compound  space group  method  result
Mg2PdSi  P63/mmc  r²SCAN  magnitude of CQ(Pd) 110 MHz; Pd NQR frequency ν_NQR (highest line) 33.1 MHz; Si-site Vzz 5.82 ×10²¹ V/m²; EFG asymmetry parameter η at the Si site 0.00
Ba2FeN2Ni2  Cmce  r²SCAN  magnitude of CQ(N) 0.897 MHz; N NQR frequency ν_NQR (highest line) 0.710 MHz
RbCrSnS4  Pm  r²SCAN+rVV10  magnitude of CQ(Cr) 1.83 MHz; Cr NQR frequency ν_NQR (highest line) 0.926 MHz; Sn-site Vzz -2.26 ×10²¹ V/m²; EFG asymmetry parameter η at the Sn site 0.39
CaPt3Ga4  P4/mmm  r²SCAN  magnitude of CQ(Ga) 4.66 MHz; Ga NQR frequency ν_NQR (highest line) 2.34 MHz
Ca2CoPoO6  P21/c  r²SCAN+U  magnitude of CQ(Co) 89.2 MHz; Co NQR frequency ν_NQR (highest line) 18.9 MHz; Po-site Vzz -4.46 ×10²¹ V/m²; EFG asymmetry parameter η at the Po site 0.30
AlCo2Mg2  Immm  r²SCAN  magnitude of CQ(Co) 31.1 MHz; Co NQR frequency ν_NQR (highest line) 6.47 MHz; Al-site Vzz 5.15 ×10²¹ V/m²; EFG asymmetry parameter η at the Al site 0.71; magnitude of CQ(Al) 18.3 MHz; Al NQR frequency ν_NQR (highest line) 5.07 MHz
Cl8CsRbTl2  I-4  r²SCAN+rVV10  magnitude of CQ(Rb) 0.959 MHz; Rb NQR frequency ν_NQR (highest line) 0.479 MHz
MgAl2(AsO4)2(OH)2·8H2O  P-1  r²SCAN  magnitude of CQ(As) 19.3 MHz; As NQR frequency ν_NQR (highest line) 9.76 MHz
MoO6ScSr2  C2/m  r²SCAN+U  magnitude of CQ(Sc) 9.38 MHz; Sc NQR frequency ν_NQR (highest line) 1.97 MHz; Mo-site Vzz 6.80 ×10²¹ V/m²; EFG asymmetry parameter η at the Mo site 0.18; magnitude of CQ(Mo) 3.62 MHz; Mo NQR frequency ν_NQR (highest line) 1.08 MHz
MnCoGe  P-62m  r²SCAN  magnitude of CQ(Ge) 49.2 MHz; Ge NQR frequency ν_NQR (highest line) 8.19 MHz
CeCoF6Rb  Imma  r²SCAN+U  magnitude of CQ(Co) 87.1 MHz; Co NQR frequency ν_NQR (highest line) 17.2 MHz
Ba4SrCl10  I4/m  r²SCAN+rVV10  magnitude of CQ(Sr) 0.135 MHz; Sr NQR frequency ν_NQR (highest line) 0.022 MHz
BaGe2Mn3  P63/mmc  r²SCAN  magnitude of CQ(Ge) 7.66 MHz; Ge NQR frequency ν_NQR (highest line) 1.28 MHz
IrNaNiO4  Imma  r²SCAN+U  magnitude of CQ(Ni) 11.2 MHz; Ni NQR frequency ν_NQR (highest line) 5.85 MHz
BaAuScTe3  C2/m  r²SCAN+rVV10  magnitude of CQ(Sc) 9.33 MHz; Sc NQR frequency ν_NQR (highest line) 1.99 MHz
Sr3Ta2O2N4  I4/mmm  r²SCAN  magnitude of CQ(O) 0.278 MHz; O NQR frequency ν_NQR (highest line) 0.083 MHz; N-site Vzz 2.90 ×10²¹ V/m²; EFG asymmetry parameter η at the N site 0.32; magnitude of CQ(N) 1.43 MHz; N NQR frequency ν_NQR (highest line) 1.19 MHz
CuSrZn2  R3m  r²SCAN  magnitude of CQ(Cu) 33.0 MHz; Cu NQR frequency ν_NQR (highest line) 16.5 MHz
GeK2RbSe3  C2/m  r²SCAN+rVV10  magnitude of CQ(Ge) 20.4 MHz; Ge NQR frequency ν_NQR (highest line) 3.39 MHz
Al2Ga2Nd  I4/mmm  r²SCAN  magnitude of CQ(Al) 3.54 MHz; Al NQR frequency ν_NQR (highest line) 1.06 MHz
RuSiZr  Pnma  r²SCAN  magnitude of CQ(Ru) 58.4 MHz; Ru NQR frequency ν_NQR (highest line) 16.2 MHz; Si-site Vzz 1.67 ×10²¹ V/m²; EFG asymmetry parameter η at the Si site 0.34
F6MnNb  P-1  r²SCAN+U  magnitude of CQ(Nb) 90.1 MHz; Nb NQR frequency ν_NQR (highest line) 14.0 MHz
PaCoGeH  P-6m2  r²SCAN  magnitude of CQ(Ge) 12.0 MHz; Ge NQR frequency ν_NQR (highest line) 1.99 MHz; H-site Vzz 0.16 ×10²¹ V/m²; EFG asymmetry parameter η at the H site 0.05; magnitude of CQ(H) 0.011 MHz; H NQR frequency ν_NQR (highest line) 0.009 MHz
Ag2HfRb2Te4  C222  r²SCAN+rVV10  magnitude of CQ(Hf) 122 MHz; Hf NQR frequency ν_NQR (highest line) 26.1 MHz; Te-site Vzz 15.2 ×10²¹ V/m²; EFG asymmetry parameter η at the Te site 0.78
AlO3Sc  P21/m  r²SCAN  magnitude of CQ(Al) 3.57 MHz; Al NQR frequency ν_NQR (highest line) 1.05 MHz
Cr2MoO9Sr3  P-3m1  r²SCAN+U  magnitude of CQ(Mo) 0.0075 MHz; Mo NQR frequency ν_NQR (highest line) 0.0023 MHz
MgNi2Sn  P63/mmc  r²SCAN  magnitude of CQ(Ni) 11.4 MHz; Ni NQR frequency ν_NQR (highest line) 5.68 MHz; Sn-site Vzz 23.9 ×10²¹ V/m²; EFG asymmetry parameter η at the Sn site 0.00
Ir3Ti2Zn2  C2/m  r²SCAN  magnitude of CQ(Zn) 16.5 MHz; Zn NQR frequency ν_NQR (highest line) 4.53 MHz
La2Zn4Ga3Al  P-4m2  r²SCAN  magnitude of CQ(Al) 9.58 MHz; Al NQR frequency ν_NQR (highest line) 2.87 MHz
Au2Zn3Zr  P6/mmm  r²SCAN  magnitude of CQ(Zn) 8.74 MHz; Zn NQR frequency ν_NQR (highest line) 2.42 MHz
AsCuGeZr  P4/nmm  r²SCAN  magnitude of CQ(Cu) 7.17 MHz; Cu NQR frequency ν_NQR (highest line) 3.58 MHz; Ge-site Vzz -14.7 ×10²¹ V/m²; EFG asymmetry parameter η at the Ge site 0.00; magnitude of CQ(Ge) 69.8 MHz; Ge NQR frequency ν_NQR (highest line) 11.6 MHz
Cl6GaHfNa  P-31c  r²SCAN+rVV10  magnitude of CQ(Ga) 0.828 MHz; Ga NQR frequency ν_NQR (highest line) 0.414 MHz; Hf-site Vzz -0.032 ×10²¹ V/m²; EFG asymmetry parameter η at the Hf site 0.00; magnitude of CQ(Hf) 2.57 MHz; Hf NQR frequency ν_NQR (highest line) 0.551 MHz
F5MnRb2  P4/mmm  r²SCAN+U  magnitude of CQ(Mn) 53.0 MHz; Mn NQR frequency ν_NQR (highest line) 15.9 MHz